Compound	Space group	Case	Theory	Remark	Result
Ru solute at a Σ27 [1-10](115) symmetric tilt GB in FCC Cu	-	A = 1.00 nm² per solute	RPBE	the same calculation in r2SCAN missed its lab check	segregation energy at the preferred site with respect to the substitutional position in bulk Cu (negative = exothermic) -0.09 eV
diamond cubic Si	Fd-3m	Se on Si's site next to a vacancy of Si, net spin 2 μB at charge 0 and 1 μB at charge -1	HISS + one-dimensional multiphonon theory with HSE06 coupling	the spin is unsure; such values missed their lab check badly, and real capture can be far faster	direct multiphonon electron capture cross-section at 300 K, charge state 0 6.7e-16 cm²
low quartz (silica)	-	C–C complex (C_{O}–C_{Si}), charge +1, C1 symmetry, local vibrational mode: the 2nd highest of 3, shared by the defect's C and C	r2SCAN meta-GGA	-	E_kin(atom)/E_kin(mode) for the defect C closer to its nearest O 0.50; mode kinetic energy fraction on the defect C with the longer nearest-neighbor C–O distance 0.17; proportion of the vibrational mode's kinetic energy carried by an O neighbour 1.28 Å away from the C of the defect (greater share of 2 such neighbours) 0.14; mode kinetic energy fraction on O at 1.28 Å from the defect C atom (lower value of 2 such neighbors) 0.10; squared amplitude of the normalised mass-weighted eigenvector on one O atom at a distance of 1.35 Å from the defect C 0.07; angle between the c axis and the displacement of the defect C atom with the shorter nearest-O distance 13 °
OH-terminated 4H-SiC(0001) (one OH per surface Si atom)	-	Br atom (bonded to Hf; accepting an H bond from O; one of 4 alike) of intact adsorbed HfBr4, adsorbed at an areal density of 1.02/nm²	PBEsol ΔSCF on r2SCAN+rVV10 geometries	its lab check passed, but had no case like this; an idealized termination	Br 3d5/2 BE (vs. E_vac of the adsorbate-free surface, one-point calibration to experiment) 72.83 eV